Calculated properties

Q: What does LDA give for CsCd4As3 (R-3m)?
A: The calculated energy gap is 0.0 eV.

Task: estimate the PBEsol result for ordered Cd0.25Hg0.25Zn0.5S (P3m1, #156).
Answer: calculated energy gap 0.6 eV